First-principles data

When Tl3AsSeS2 (Cm) is calculated with DFT-PBEsol, the nearest-neighbor distance averaged over Se atoms is 2.451 Å and the nearest-neighbor distance averaged over S atoms is 2.258 Å.
We ran PBE+D3(BJ) on Nb2SeS3Br4 (Cm) and found that its nearest-neighbor distance averaged over Se atoms is 2.166 Å and its nearest-neighbor distance averaged over S atoms is 2.072 Å.
When NbSe2Br2 (C2/m) is calculated with PBE+D3(BJ), the nearest-neighbor distance averaged over Se atoms is 2.301 Å.
We ran DFT (r2SCAN) on Tl3AsSe2S (Cm) and found that its nearest-neighbor distance averaged over Se atoms is 2.412 Å and its nearest-neighbor distance averaged over S atoms is 2.241 Å.
When Rb2N2O3Se3 (Pm) is calculated with DFT-PBEsol, the nearest-neighbor distance averaged over Se atoms is 2.053 Å.
We ran DFT-PBE on Tl3NSe2S (Cm) and found that its nearest-neighbor distance averaged over Se atoms is 1.967 Å and its nearest-neighbor distance averaged over S atoms is 1.737 Å.